Task: estimate the PBE+D3(BJ) result for neutral antisite Hf on the Zr sublattice in Hf2ZrS3Se3 (space group P3m1, No. 156) (36-atom host supercell).
Answer: calculated largest energy gap near the Fermi level 0.450 eV and calculated HOMO-LUMO energy gap ΔEHL 0.450 eV